First-principles data

r²SCAN+rVV10 run on SiO2 glass, one HCl molecule, site of lowest insertion energy in one supercell, nearest atom of the unperturbed glass 3.21 Å from its center, tightest contact H–O 2.01 Å, thermal motion neglected (remark: a learned potential made the glass) finished: atoms-in-molecules (AIM) net molecular charge = 0.00 e, intramolecular bond length = 1.293 angstrom, greatest distance moved by any atom of the glass = 0.12 angstrom, ΔE_strain of the amorphous host = 0.03 eV
r²SCAN run on H at an interstitial site in amorphous InGaZnO4 formed by cooling at 270 K/ps, -1 charge, hydroxyl H on an O linked to Zn at 2.03, 2.05 Å and In at 2.21 Å, next O at 2.58 Å from H (remark: a learned potential made the glass; this method's wavenumbers just missed their lab check) finished: calculated harmonic O-H stretch frequency = 3710 cm-1, r(O–H) = 0.968 angstrom, QTAIM charge of H = 0.57 e
optB88-vdW//rev-vdW-DF2 run on Ru(EtCp)(dmpd) adsorbed on Ru(10-11), dmpd: 2,4-dimethylpentadienyl (remark: the same calculation in rev-vdW-DF2 missed its lab check) finished: adsorption energy, with more negative values meaning stronger binding = -1.74 eV, formation energy with Ru(s), CH4(g) and H2(g) as reference states = 12.34 eV